Simulation summary

We ran r2SCAN meta-GGA on a thin (0001)-oriented layer of TiCo3 (about 8 Å thick, with Ta for the outermost Ti) and found that its E_vac − E_F is 5.1 eV.
We ran r2SCAN meta-GGA on the BeAg2SnSe4(100) surface in I-4, no. 82 (11.8 Å film) (remark: doubtful: the k-mesh, or the interpolation on it, may be too coarse) and found that its E_vac − E_F is 5.5 eV.
We ran DFT (PBEsol) on the half-Heusler MnRhSb(110) surface (10.6 Å film) and found that its E_vac − E_F is 4.5 eV.
When the (100) surface of CaRhSi in P4/nmm (6.1 Å film) is calculated with mBEEF, the E_vac − E_F is 3.6 eV.
When the BaPt4Si4(100) surface in I4/m, no. 87 (8.4 Å film) is calculated with optPBE-vdW, the E_vac − E_F is 4.4 eV.
We ran r2SCAN meta-GGA on the (100) surface of Hf4Ru3Ir in I4/mmm (11.4 Å film) and found that its E_vac − E_F is 4.4 eV.
We ran r2SCAN meta-GGA on the W3Cr2(110) surface in P4/mmm, no. 123 (8.6 Å film) and found that its E_vac − E_F is 4.9 eV.
We ran DFT-LDA on a sheet of Ta4WSe10 in Cm (1 layer) and found that its E_vac − E_F is 5.5 eV.
We ran optB86b-vdW on the AuSn2Sb(10-10) surface in R-3m, no. 166 (7.3 Å film) and found that its E_vac − E_F is 4.4 eV.
When the RuIr5(100) surface in Cmmm, no. 65 (7.6 Å film) is calculated with rMS-RPBEl, the E_vac − E_F is 5.4 eV.
We ran GAM on a thin (001)-oriented layer of La3Ag2Al4 (about 8 Å thick (on the ordered crystal's own axes), with Mg for the outermost Al) and found that its E_vac − E_F is 3.2 eV.
We ran HSE06 hybrid DFT on the HfGaAl(001) surface in P4/nmm, no. 129 (20.9 Å film) and found that its E_vac − E_F is 4.1 eV.
We ran HSE06 hybrid DFT on the Ni3Ge(100) surface in I4/mmm, no. 139 (9.0 Å film) and found that its E_vac − E_F is 4.7 eV.
When the SrCo2GeP(100) surface in I4mm, no. 107 (7.5 Å film) is calculated with HLE17, the E_vac − E_F is 4.4 eV.
We ran DFT (PBEsol) on the η-AuSn4(010) surface in Ccce, no. 68 (5.9 Å film) and found that its E_vac − E_F is 3.8 eV.
When a thin (110)-oriented layer of TiRu2Si (about 15 Å thick, with Ge for the outermost Si) is calculated with DFT (PBEsol), the E_vac − E_F is 4.4 eV.